First-principles data

bare β-Si3N4(0001), surface Si atom (bonded to 3 N, and to N of the adsorbate; 0.2 Å below the adsorbate-free surface's top heavy atom; one of 3 alike) beside intact adsorbed Hf(NEtMe)4, coverage 0.67 per nm²
functional: PBEsol ΔSCF on r²SCAN+rVV10 geometries
remark: its lab check passed, but had no case like this; the surface is metastable, as it has a lower form; partly dissociated, with a bond stretched by over 18%
Si 2p3/2 BE (vs. E_vac of the adsorbate-free surface, one-point calibration to experiment): 106.97 eV
Si 2p3/2 core-level shift with respect to the substrate line: 0.25 eV

chlorine-terminated silicon (111) with one chlorine atom on each outermost silicon atom, surface Si atom (bonded to 3 Si, and to F of the adsorbate; 1.3 Å below the adsorbate-free surface's top heavy atom) beside reacted F2 (split into 2 × F (on Si)), coverage 0.87 × 10¹⁴ cm⁻²
functional: r²SCAN ΔSCF on r²SCAN+rVV10 geometries
remark: other products may be lower
Si 2p3/2 BE (vs. E_vac of the adsorbate-free surface, one-point calibration to experiment): 105.81 eV
Si 2p3/2 core-level shift with respect to the substrate line: 0.75 eV
initial-state term of ΔE_B(Si 2p3/2) relative to the substrate line: 0.22 eV
ΔBE_final(Si 2p3/2) vs. substrate peak: 0.53 eV